Simulation summary

formula & space group & system & experiment & theory & bulk elastic modulus [GPa] \\
\hline
Co$_3$Mn$_3$GeSiP & P$\bar{6}$ & - & - & r2SCAN & 178 \\
CsTlTi4V6O24 & P21 & - & - & r²SCAN+U & 75 \\
SnHgRa$_2$ & Amm2 & - & - & r2SCAN & 24 \\
In$_2$PS & P$\bar{6}$m2 & - & - & r2SCAN & 74 \\
IrRh$_6$RuV & Cmmm & - & - & r2SCAN & 292 \\
Hf3TiNi4Ge4 & I-42m & - & - & r2SCAN & 157 \\
Ba$_4$LiGe$_2$ON$_5$ & P1 & - & - & r2SCAN & 69 \\
Ta$_2$Ge & Pnma & - & - & r2SCAN & 209 \\
Mn$_7$Ba$_9$O$_{20}$ & C2/c & - & - & r2SCAN & 101 \\
In2Ti9N8 & P-3m1 & - & - & r2SCAN & 213 \\
Ag$_9$Si$_2$O$_{11}$N & P1 & - & - & r²SCAN+rVV10 & 83 \\
Ca3ErO4 & Pm-3m & - & - & r2SCAN & 135 \\
cubic barium difluoride & Fm$\bar{3}$m & - & bulk modulus 57 GPa (cubic, polycrystal, 293 K) & r2SCAN & 61 \\
Sc$_2$PS & R$\bar{3}$m & - & - & r2SCAN & 102 \\
Sr6La3Ga2GeV6O27 & P-31m & - & - & r2SCAN & 194 \\
Mo$_2$NaKO$_4$ & C2/m & - & - & r²SCAN+U & 107 \\
rhombohedral YOF & R-3m & - & - & r²SCAN+rVV10 & 151 \\
Rb$_3$C$_6$F$_2$ & P$\bar{3}$m1 & - & - & r2SCAN & 62 \\
Ti$_3$Mg$_6$O$_5$N$_4$ & P$\bar{3}$m1 & - & - & r2SCAN & 201 \\
Mg$_2$GeSiN$_4$ & Pmn2$_1$ & - & - & r2SCAN & 174 \\
AuZnPS$_4$ & I$\bar{4}$ & - & - & r²SCAN+rVV10 & 52 \\
Sc5NbN6 & C2/m & - & - & r2SCAN & 233 \\
Sn$_2$NaKSb$_2$ & P3m1 & - & - & r²SCAN+rVV10 & 26 \\
Re$_3$ON & R$\bar{3}$m & - & - & r2SCAN & 133 \\
CeBaAs$_2$ & R$\bar{3}$m & - & - & r²SCAN+rVV10 & 58 \\
BeOsTa$_4$Si$_2$ & I4/mcm & - & - & PBEsol & 238 \\
pyrite-type zinc diselenide & - & - & - & r2SCAN & 66 \\
Ti$_4$Co$_3$CaO$_{12}$ & R3 & - & - & r²SCAN+U & 208 \\
CaGaF5 & C2/c & no spin & - & r²SCAN+U & 83 \\
Cs$_4$GeTe$_4$ & P$\bar{4}$3n & - & - & r²SCAN+rVV10 & 14 \\
Ba4PdSb2 & I-42d & - & - & r2SCAN & 27 \\
Ga$_2$LuLaBa$_2$O$_8$ & P2$_1$ & - & - & r2SCAN & 103 \\